DFT results

When Hf2Zr2C (space group P4/mmm) (1 + 1 superlattice) is calculated with PET-OMAD-S (machine-learned potential), the θ$_{D}$ from elastic constants is 312.8 K.
When ScYC$_{3}$N$_{6}$ (space group P2$_{1}$/m, #11) (2 + 2 superlattice) is calculated with DFT-r2SCAN, the strong optical absorption onset E$_{onset}$ at 10 μm⁻¹ is 3.558 eV, the reflectance at 589 nm is 17.04 %, the n at 589 nm is 2.406, the absorption index k at 589 nm is 0.000, the n at 193 nm is 1.949 and the absorption index k at 193 nm is 1.185.
When ordered HgSe$_{0.5}$S$_{0.5}$ (space group P$\bar{4}$m2, #115) (1 + 1 superlattice) is calculated with r2SCAN0, the theoretical bandgap energy is 0.86 eV.
We ran r2SCAN+D3(BJ) on a two-dimensional (2D) nanosheet of HgSnSe$_{2}$ (two layers, parallel, Se over Se) and found that its bilayer E$_{bind}$ per unit area is 0.177 J m-2.
When LaTeO (space group Cmce, #64) is calculated with SevenNet-l3i5 (machine-learned potential), the Voigt–Reuss–Hill shear modulus is 29.04 GPa, the Young's modulus E in the Hill approximation is 76.39 GPa, the highest phonon frequency at q = 0 for the cell used in the calculation is 420.9 cm-1, the ν (Hill average) is 0.315, the longitudinal sound velocity v$_{l}$ (polycrystalline) is 4.039 km s⁻¹ and the isotropic aggregate V$_{S}$ is 2.099 km s⁻¹.
When ZnMgC (space group P4/mmm, #123) (2 + 2 superlattice) is calculated with DFT-r2SCAN, the cell volume per atom is 12.2 Å³/atom.
We ran rev-vdW-DF2 on cubic Al$_{3}$Ti and found that its cell volume per atom is 15.6 Å³/atom.
When Ag$_{3}$Ti (space group Pmmn, #59) is calculated with PET-MAD-S 1.6 (machine-learned potential), the formation energy per atom is 0.09 eV/atom.
We ran DFT-PBEsol on PbSnPt$_{6}$ (space group Fm$\bar{3}$m, #225) (1 + 1 superlattice) and found that its cell volume per atom is 16.5 Å³/atom.
When Cr4CoRh (space group F-43m) (1 + 1 superlattice) is calculated with DFT-PBEsol, the formation energy per atom is 0.12 eV/atom.
When a two-dimensional (2D) nanosheet of PbAt$_{2}$ (two layers, parallel, At over Pb) is calculated with rVV10, the EA is 4.16 eV.
When PdSn4 (space group Ccce) is calculated with vdW-DF-cx, the D(E) averaged from about 0.4 eV below to about 0.4 eV above E$_{F}$ is 0.393 states/eV per atom.